HSE06+D3 run on SiH₂Br₂ (#15), P = 2 GPa finished: mean atomic volume = 20 Å³/atom
EAM (force field) run on Cu₃Pt (#221), (110)-plane biaxial strain: +2% finished: mean atomic volume = 12 Å³/atom
PET-OMat-S (machine-learned potential) run on GaNiZr₄ (#124), P = 6 GPa finished: mean atomic volume = 18 Å³/atom
HISS run on Cu₃Au₄Pt (#47) finished: mean atomic volume = 15 Å³/atom